DFT results

Calculations on the (0001) facet of trigonal PtCo2CuTe6 (space group P-31m, trigonal) with RPBE yield an adsorption energy of CH3 by RPBE of 0.82 eV.